Simulation summary

monoclinic La$_{2}$InRhO$_{6}$ (P2$_{1}$/c)
functional: r²SCAN
remark: without LO-TO splitting
highest-frequency Γ mode without LO–TO splitting: 634 cm^-1

monoclinic MgAlO(AsO$_{4}$) (C2/c)
functional: r²SCAN
remark: has imaginary modes; without LO-TO splitting
highest-frequency Γ mode without LO–TO splitting: 914 cm^-1

monoclinic Ba$_{2}$As$_{2}$O$_{5}$ (P2$_{1}$/c)
functional: r²SCAN
remark: without LO-TO splitting
highest-frequency Γ mode without LO–TO splitting: 748 cm^-1

triclinic AsTeS$_{2}$ (P1)
functional: r²SCAN+rVV10
remark: without LO-TO splitting
highest-frequency Γ mode without LO–TO splitting: 372 cm^-1